First-principles data

crystal & space group & case & functional & remark & result \\
\hline
Al(CH3CH(CH2)CH3)(Me-amd) adsorbed on Al-terminated NiAl(100) & - & Me-amd: N,N'-dimethylacetamidinate & rev-vdW-DF2 & this method missed its lab check & formation energy relative to Al(s), CH4(g), NH3(g) and H2(g) 2.98 eV \\
fragmentation of surface-bound Mo(NH3)(PF3) into surface-bound Mo(NH3) and PF3 on the (001) face of beta-Mo2N terminated by molybdenum and nitrogen & - & - & harmonic transition-state theory on rev-vdW-DF2 & this method missed its lab check on barriers; only an estimate, as no saddle converged & log10 of the forward rate coefficient in s⁻¹ at 200 °C 12.4; log10 of the forward rate coefficient in s⁻¹ at 300 °C 12.3; log10 of the forward rate coefficient in s⁻¹ at 400 °C 12.3; log10 of the backward rate constant in site⁻¹ s⁻¹ at 300 °C and unit coverages 9.8 \\
Si0.25Ge0.75(001)(2×1) with chemisorbed H on all spectator sites & - & band of the wag of H bonded to B and Si (mixed with the motion of the slab's own bonds; twist of BH2 bonded to two Si; one mode per cell) at the reacting site after the step B2H6(g) → BH3* + BH3(g) (at the two atoms of one dimer (bare Si and bare Si)), cell area 2.5 nm² & rev-vdW-DF2 & the product may have lower forms & harmonic vibrational wavenumber ν̃ 434 cm-1 \\
Mn4/Al(111) & - & not reacted with the substrate & RPBE & the same calculation in r2SCAN+rVV10 missed its lab check & heaped or upright minus flat-lying energy difference 0.58 eV \\
monoclinic gallium(III) oxide & - & defect pair of Li substituting for Ga and an O vacancy defect (Li_Ga–Vac_O), charge +2, spin 1, on the Ga site with 4 O at a mean 1.84 Å and the O site with 3 Ga at a mean 1.91 Å, about Cs symmetry, nucleus: O with 1 Li at 1.84 Å and 2 Ga at 1.89 to 2.02 Å, with the most spin, mean of 2 alike & PBEsol on HSE06 geometries & - & ¹⁷O A_iso -14.9 MHz; ¹⁷O dipolar hyperfine coupling T (A∥ = a_iso + 2T) -46.0 MHz; ¹⁷O NQCC -7.52 MHz; N↑ − N↓ in the atom's Voronoi cell 0.605 electrons \\
wurtzite AlN & P63mc & Zn on Al's site next to a vacancy of Al, net spin 3 μB at charge -1 and 2 μB at charge -2 & HSE & the spin is unsure; the pair isn't bound at some charges; such values missed their lab check & full width at half maximum of the emission band at 0 K for electron capture at charge -1 0.48 eV; emission FWHM at 0 K for hole capture in charge state -2 0.48 eV \\
reaction Ru(PhEt)(chd)* → Ru(chd)* + PhEt* on Ru(0001) precovered with 7.5 O per nm² & - & 1.59 nm² cell, PhEt: ethylbenzene, chd: 1,3-cyclohexadiene & harmonic transition-state theory on r²SCAN+rVV10//rev-vdW-DF2 & the same calculation in rev-vdW-DF2 missed its lab check on clean surfaces' barriers; may be too fast, as any rise to the separated fragments isn't counted & log10 of the forward rate coefficient in s⁻¹ at 200 °C -5.4; log10 of the forward rate coefficient in s⁻¹ at 300 °C -1.9; log10 of the forward rate coefficient in s⁻¹ at 400 °C 0.5 \\
non-crystalline Ga-Zn oxide of metal composition Ga:Zn = 1:2 & - & O atom (neighbours Ga at 1.87 Å (which has 4 O), Ga at 1.91 Å (4 O), Ga at 2.01 Å (5 O), Zn at 2.37 Å (4 O); 2.94 Å from the defect) at an O vacancy (charge 0; the missing O was bonded to 1 Ga and 2 Zn; nearest metals Ga at 1.5 Å, Zn at 1.5 Å, Zn at 1.9 Å, Ga at 3.0 Å and Zn at 3.3 Å), 1 eV smearing, energy calibration from the experimental ZnO peak position & r²SCAN with a full core hole & such values missed their lab check; a learned potential made the glass & O K-edge onset energy (σ = 0.25 Mb) 532.85 eV; center of mass of the O K-edge XAS spectrum between 528 and 548 eV 538.88 eV; photon energy of the 1st of 3 absorption maxima at the oxygen K edge 535.0 eV; absorption peak position E_peak at the O K edge (peak 2 of 3) 537.8 eV; oxygen K-edge NEXAFS peak position (3rd peak out of 3) 542.7 eV \\
hexagonal gallium nitride & - & defect pair of P substituting for N and P substituting for N (P_N–P_N), charge +1, spin 1/2, about Cs symmetry, nucleus: Ga with 3 N at 1.92 to 1.93 Å and 1 P at 2.24 Å, 2.24 Å from the atom with the most spin, mean of 2 alike & PBEsol on HSE06 geometries & this charge is never the stable one & ⁶⁹Ga quadrupole coupling constant 13.1 MHz; N↑ − N↓ in the atom's Voronoi cell 0.001 electrons \\
β-Si3N4(0001) surface with 6.0 OH groups and 6.0 NH groups per nm² & - & etch step (*N)2SiF2 + HF(g) → (*N)SiF3 + *NH (HF breaking the Si-N back bond; once the site has reacted with 1 HF; the site also has a dative bond to *NH2), 1.50 nm² surface cell & HSE06-D3(BJ)//r²SCAN+rVV10 & not checked against measurements; other bonds change too; the surface is metastable, as it has a lower form & ΔE_rxn (separated reactants → product, best site found) -1.58 eV \\
cobalt disilicide & Fm-3m & V_Si–He complex, 7 Si and 6 Co around the helium atom & RPBE on rescaled r²SCAN geometries & not checked against measurements; a site further from the vacancy may bind it more & binding energy Eb between the vacancy and the He interstitial (zero-point vibrations omitted, positive if binding is favourable) 0.02 eV; energy released when the vacancy captures an interstitial He atom (positive if exothermic, with r²SCAN zero-point correction) 0.03 eV \\
sphalerite (zinc sulphide) & - & Cr substituting for Zn (Cr_Zn), net spin moment: 3 μB for charge +1, 4 μB for charge 0 & HISS & such barriers missed their lab check, and real ones can be far lower & classical thermal barrier for hole capture from the 1D configuration-coordinate model, starting charge state 0 0.04 eV; Marcus barrier for hole capture in charge state 0 0.03 eV \\
non-crystalline In-Zn oxide of metal composition In:Zn = 1:2 & - & O atom (bonded to 2 In and 1 Zn; 3.53 Å from the defect) at an O vacancy (charge +2; the missing O was bonded to 1 In and 3 Zn; nearest metals Zn at 2.1 Å, Zn at 2.3 Å, In at 2.6 Å, Zn at 2.9 Å and Zn at 2.9 Å) & HSE06 on r²SCAN geometries & such values missed their lab check; a learned potential made the glass & nuclear quadrupole coupling constant C_Q of ¹⁷O 5.17 MHz \\
diamond-cubic germanium & Fd-3m & defect pair of N on a lattice site and Sn on a lattice site (N_Ge–Sn_Ge), most stable configuration of each charge state & r²SCAN & - & relaxation volume in charge state -1 with the Fermi level at the valence band maximum -8.9 Å3; V_rel (q = -1, EF = CBM) -16.3 Å3; min. slope of formation energy vs. (001) biaxial tensile strain across orientational variants of the defect, q = -1, EF = VBM 20 meV/%; upper bound over defect orientations of the formation energy change per unit tensile biaxial strain in the (001) plane, charge -1, Fermi level at VBM 115 meV/%; minimum ∂E_form/∂ε over orientations, uniaxial tension along [110] with lateral relaxation, charge state -1, Fermi level at Ev -53 meV/%; max ∂E_form/∂ε for [110] uniaxial stress, tension positive, maximum taken over orientations, charge state q = -1, εF = VBM 90 meV/% \\
SiH2I on the Si-terminated (111) facet of TiSi2 (C54 structure) after preadsorption of 4.4 CH3CH(CH3)O per nm² & - & surface cell area 1.36 nm² & rev-vdW-DF2 & the surface itself rearranges; the layer rearranges into a higher form than its reference, and a lower one may exist; the layer has a lower arrangement that the search missed; the search may have missed a lower arrangement of the layer & minimum Si-Si bond length between adsorbate and surface 2.31 Å; smallest bond length between Si of the adsorbate and Ti of the surface 2.76 Å; smallest bond length between H of the adsorbate and Ti of the surface 1.98 Å; max. Si-H bond length (adsorbate) 1.57 Å; Si–I bond length in the adsorbate 2.55 Å \\
cod adsorbed on Ir(100) & - & cod: 1,5-cyclooctadiene & rev-vdW-DF2 & - & change in zero-point energy upon adsorption -0.05 eV; net charge of the adsorbed species by Bader analysis -0.12 e; ΔΦ upon adsorption (1 adsorbate per 1.19 nm²) -1.06 eV; highest-frequency harmonic mode of the adsorbate 2964 cm-1 \\
pristine InP (110) facet & - & N atom (in C6H18N3Ti; bonded to 2 C and Ti, and to In of the surface) of the adsorbed product of the step Ti(NMe2)4 → Ti(NMe2)3* + NMe2*, at a coverage of 0.68/nm² & PBEsol ΔSCF on r²SCAN+rVV10 geometries & not checked against measurements; the product may have lower forms & N 1s binding energy shift relative to N bonded to 2 C and Ti in gas-phase TDMAT 0.57 eV \\
substrate-free film of 6 cation layers cut parallel to (100) from crystalline GeO2 of the α-PbO2 structure type (Pbcn) & - & top and bottom surfaces each with 1 H2O added per 25 Å², Miller indices of the 4.3 × 5.3 × 4.8 Å cell & one-shot HSE06 on r²SCAN+rVV10 orbitals and geometries & not checked against measurements; sensitive to the arrangement of H; the k-mesh can miss a band edge & electron affinity (EA) based on the bulk conduction band edge, averaged over the top and bottom surfaces 5.02 eV \\
non-crystalline In-Zn oxide of metal composition In:Zn = 1:3 & - & Zn atom (bonded to 4 O and 1 H; to 4 O without the defect; 1.79 Å from the defect) at an O vacancy with one H 2.4 Å away (charge -1; as H on metal; the missing O was bonded to 1 In and 3 Zn; the metals nearest to the vacant site are In at 1.7 Å, Zn at 1.8 Å, Zn at 2.0 Å, Zn at 2.3 Å and In at 3.3 Å) & HSE06 on r²SCAN geometries & such values missed their lab check; a learned potential made the glass; it may ionize in a larger cell; metals trap two of the electrons, and in HSE06 such forms are almost never as stable as charge +1 & ⁶⁷Zn NMR quadrupolar coupling parameter C_Q 30.5 MHz \\
isolated slab with 8 metal-atom layers built from bulk P21/c ZrO2 in the (101) orientation & - & H2O coverage of 3 per 42 Å² on each side & r²SCAN+rVV10 & not checked against measurements & (d_1,2 − d_bulk)/d_bulk for cation planes numbered from the surface (mean over both sides of the slab) -5.1 %; (d_2,3 − d_bulk)/d_bulk for cation planes numbered from the surface (mean over both sides of the slab) 3.4 %; (d_3,4 − d_bulk)/d_bulk for cation planes numbered from the surface (mean over both sides of the slab) -0.3 %; (d_4,5 − d_bulk)/d_bulk for cation planes numbered from the surface (mean over both sides of the slab) 1.6 % \\
the aqueous equilibrium [Hg(C2H3N3)(H2O)5]²⁺ + C2H3N3 ⇌ [Hg(C2H3N3)2(H2O)3]²⁺ + 2 H2O & - & ligand, in any protonation state: 1,2,4-triazole & ωB97M-V/SMD//B3LYP-D4 with 12 explicit outer waters plus a DLPNO-CCSD(T) correction found without them & the same calculation in ωB97M-V/SMD missed its lab check; the method's mean absolute error on like measurements is 2.3 log units & base-10 logarithm of the binding constant K at 25 °C 9.1 \\
N on O's site in amorphous In-Ga-Zn oxide (In:Ga:Zn = 3:1:2) & - & at an O site originally bonded to Zn at 1.93 Å, In at 2.17 Å, Zn at 2.22 Å, In at 2.26 Å & HSE06 (relaxed in HSE06) & a learned potential made the glass; not checked against measurements, and a related check on crystals missed; one site in one model; includes a lasting rearrangement of the glass & effective correlation energy U 0.01 eV \\
elementary step SiH4* → SiH3* + H* on CoSi(100) (Co/Si termination, CH2CHCH2 precoverage 3.4 nm⁻²) & - & surface cell area 1.17 nm² & r²SCAN+rVV10//rev-vdW-DF2 & not checked against measurements; the layer rearranges into a higher form than its reference, and a lower one may exist; it may split as it lands; the slab's lower magnetic state isn't used & energy change of the surface reaction, each species adsorbed on its own -0.36 eV \\
4H-silicon carbide & P6_3mc & Cd substituting for Si (Cd_Si), hexagonal Si position in the 4H lattice, charge q = +1, 3 unpaired e⁻ & GGA-PBEsol & its small supercell probably lowers the symmetry; from a small supercell, whose images affect the defect strongly; sensitive to a small gap between the defect's levels; one k-point may split these falsely by several percent & Cd self-force constant along the softest principal axis 12.3 eV/Å²; on-site IFC of Cd (intermediate axis) 12.6 eV/Å²; maximum principal value of the onsite force-constant tensor Φii of the cadmium atom 12.8 eV/Å² \\